Calculated properties

Formula; Space group; Case; Functional; Remark; Defect formation energy [eV]
In8CuAg3; P422; neutral native Ag interstitial (Ag_{i}), 24-atom cell, from the pure elements; MACE-MPA-0 (machine-learned potential); -; 0.71
Al3GaP2As2; Amm2; neutral As monovacancy (V_{As}), 32-atom cell, from the pure elements; WC; doubtful: it includes the strain energy of another functional's geometry; 3.58